DFT results

Within DFT-HSE06, a neutral Np antisite on the Na site in sodium neptunium oxide (Na4NpO5) (I4/m, no. 87) (30-atom cell) (remark: doubtful: the run may have ended in a false, metastable or unconverged electronic or spin state) is found to have a calculated largest spacing between adjacent energy levels near the Fermi level of 2.063 eV, a calculated gap between the highest occupied and lowest unoccupied levels of 2.063 eV and a maximum site-projected spin moment of 3.002 μ_B.
The neutral Cr vacancy (14-fold site) in Cr-Ru compound Cr8Ru (I4/mmm, no. 139) (27-atom cell) was studied in DFT-PBEsol, where its DOS within ~0.4 eV of E_F equals 0.920 states/eV per atom.
the V-Ir compound VIr8 (I4/mmm, no. 139) was studied in HSEsol, where its DOS within ~0.2 eV of E_F equals 0.671 states/eV per atom.
The (10-10) face of tantalum iron germanide (TaFeGe) (P-62m, no. 189) (16.1 Å film) was studied in DFT-r2SCAN, where its magnetic moment per atom equals 0.72 Bohr magnetons per atom.
The neutral Zn vacancy (next to 2 S and 2 Se) in Cd2ZnSSe2 (Pm, no. 6) (48-atom cell, from the pure elements) was studied in DFT-r2SCAN, where its formation energy E_f equals 3.79 eV.
Within SevenNet-l3i5 (machine-learned potential), the (001) surface of NaReO4 (I41/a) (11.5 Å film) is found to have a surface energy of 0.16 J/m2.
Within BLYP, Rb2O4ICl (C2/m, no. 12) is found to have a calculated bandgap of 1.56 eV.
Within rev-vdW-DF2, a two-dimensional (2D) nanosheet of vanadium telluride (VTe2) (R3m, no. 160) (4 layers) is found to have a calculated bandgap of 0.00 eV.